DFT results

Rh₂Hg₂B in Cmcm; r2SCAN; magnetic moment per atom 0.00 μB per atom
MoRu₂ in Cmcm, (310) surface; r2SCAN; WF 4.51 eV
ScNbP in Pnma, point defect Hᵢ; r2SCAN; E_b of one added H atom 0.77 eV; relaxation volume of one H interstitial 1.9 Å^3; Δμ_tot of the cell upon incorporation of a single H atom 0.00 μB
MgTiN₂ in R-3m; r2SCANh; theoretical direct gap E_g^dir 2.41 eV; mass per unit volume 4.29 g/cm^3; formation energy with respect to competing phases -134 meV/atom
Heusler Ni₂ZrSn, elements: Sn and Zr; r2SCAN; energy cost of the most favourable interchange of one tin atom and one zirconium atom 3.14 eV
Ti₄N₅ in I4/m, point defect Hᵢ; r2SCAN; E_b of one added H atom 0.60 eV; relaxation volume of one H interstitial 1.4 Å^3; Δμ_tot of the cell upon incorporation of a single H atom 0.00 μB
Ca₂Cu₃ in Cmcm; r2SCAN; mass per unit volume 4.26 g/cm^3; formation energy with respect to competing phases 27 meV/atom; cohesive energy per atom 3.26 eV atom⁻¹; N(E_F) 0.46 per eV per atom
Ag₂NiF₄ in P2₁/c, (11-1) surface; r2SCAN; surface energy σ 0.56 J/m2